MgSnBi₂ in R3m, neutral antisite Mg on the Sn sublattice, 28-atom simulation cell; DFT-PBE; average outward displacement of the defect's nearest neighbors -0.028 Å; largest displacement of a host atom 0.380 Å
Li₃InGa in R3m, neutral antisite In on the Ga sublattice, 35-atom simulation cell; DFT-PBEsol; average outward displacement of the defect's nearest neighbors 0.039 Å; largest displacement of a host atom 0.092 Å
RuAl₂ in I4/mmm, neutral Ru vacancy defect, 27-atom simulation cell; DFT-r2SCAN; average outward displacement of the defect's nearest neighbors -0.025 Å; largest displacement of a host atom 0.073 Å
HfZrO4 in Pc, neutral Hf-on-Zr antisite, 24-atom cell; DFT-PBEsol; average outward displacement of the defect's nearest neighbors -0.015 Å; largest displacement of a host atom 0.020 Å
antiperovskite Y₃InC, neutral In vacancy defect, 35-atom simulation cell; DFT-r2SCAN; average outward displacement of the defect's nearest neighbors 0.070 Å; largest displacement of a host atom 0.078 Å
L12 Ni₃Fe, neutral antisite Ni on the Fe sublattice, 32-atom simulation cell; DFT-PBEsol; average outward displacement of the defect's nearest neighbors 0.001 Å; largest displacement of a host atom 0.001 Å
ordered PbSe₀.₅Te₀.₅ in P1̄, neutral antisite Pb on the Te sublattice (site 2 of 2), 24-atom simulation cell; DFT-PBEsol; average outward displacement of the defect's nearest neighbors -0.051 Å; largest displacement of a host atom 0.071 Å
A15 V₃Si in Pm3̄n, neutral vanadium vacancy defect, 32-atom simulation cell; DFT-PBEsol; average outward displacement of the defect's nearest neighbors 0.009 Å; largest displacement of a host atom 0.176 Å
AuIn2 in Fm-3m, neutral Au vacancy, 24-atom cell; DFT-PBEsol; average outward displacement of the defect's nearest neighbors -0.137 Å; largest displacement of a host atom 0.137 Å
ordered Ta₀.₅Nb₀.₅N in Cm, neutral Ta vacancy defect (site 1 of 2), 24-atom simulation cell; DFT-r2SCAN; average outward displacement of the defect's nearest neighbors 0.136 Å; largest displacement of a host atom 0.165 Å
W4Se7Te in P3m1, neutral Se vacancy (site 2 of 7), 36-atom cell; PBE+D3(BJ); average outward displacement of the defect's nearest neighbors -0.120 Å; largest displacement of a host atom 0.138 Å
BeZnSe₂ in R3m, neutral antisite Be on the Zn sublattice, 28-atom simulation cell; DFT-r2SCAN; average outward displacement of the defect's nearest neighbors -0.156 Å; largest displacement of a host atom 0.164 Å
In₂NP in R3m, neutral P vacancy defect (site 2 of 2), 32-atom simulation cell; DFT-PBE; average outward displacement of the defect's nearest neighbors -0.093 Å; largest displacement of a host atom 0.288 Å
ordered Mg₀.₁₂₅Zn₀.₈₇₅O in Amm2, neutral antisite Mg on the Zn sublattice (site 3 of 4), 32-atom simulation cell; DFT-r2SCAN; average outward displacement of the defect's nearest neighbors -0.010 Å; largest displacement of a host atom 0.017 Å
Sn₅Si₇ in P1, neutral Si vacancy defect (site 5 of 7), 24-atom simulation cell; DFT-PBEsol; average outward displacement of the defect's nearest neighbors -0.298 Å; largest displacement of a host atom 0.731 Å
Ga₃As₂P in I4̄m2, neutral antisite As on the P sublattice, 30-atom simulation cell; DFT-r2SCAN; average outward displacement of the defect's nearest neighbors 0.064 Å; largest displacement of a host atom 0.064 Å
WMoS2Se2 in P3m1, neutral W-on-Se antisite (next to 3 Mo), 24-atom cell; rev-vdW-DF2; average outward displacement of the defect's nearest neighbors -0.053 Å; largest displacement of a host atom 0.067 Å
ordered In₀.₆Al₀.₄P₀.₆As₀.₄ in Cm, neutral In vacancy defect (site 1 of 3), 30-atom simulation cell; DFT-r2SCAN; average outward displacement of the defect's nearest neighbors -0.274 Å; largest displacement of a host atom 0.393 Å
ordered LuTa₀.₅Nb₀.₅O₄ in P2, neutral Lu vacancy defect (site 2 of 2), 24-atom simulation cell; DFT-PBEsol; average outward displacement of the defect's nearest neighbors 0.170 Å; largest displacement of a host atom 0.338 Å
SnSi₂Ge₃ in P3m1, neutral Si vacancy defect (next to 1 Ge and 3 Si), 24-atom simulation cell; DFT-PBE; average outward displacement of the defect's nearest neighbors -0.536 Å; largest displacement of a host atom 1.957 Å
Ga₆As₅Sb in P1, neutral As vacancy defect (site 1 of 5), 24-atom simulation cell; DFT-r2SCAN; average outward displacement of the defect's nearest neighbors -0.124 Å; largest displacement of a host atom 0.523 Å
RhIr₃O₈ in P2/m, neutral O vacancy defect (site 2 of 4), 24-atom simulation cell; DFT-PBE; average outward displacement of the defect's nearest neighbors -0.074 Å; largest displacement of a host atom 0.086 Å
CdZnSnO₄ in Imma, neutral antisite Cd on the Zn sublattice, 28-atom simulation cell; DFT-PBEsol; average outward displacement of the defect's nearest neighbors 0.132 Å; largest displacement of a host atom 0.146 Å
TiSn₂S₄Se₂ in P3̄m1, neutral S vacancy defect (next to 3 Sn), 36-atom simulation cell; PBE+D3(BJ); average outward displacement of the defect's nearest neighbors -0.022 Å; largest displacement of a host atom 0.172 Å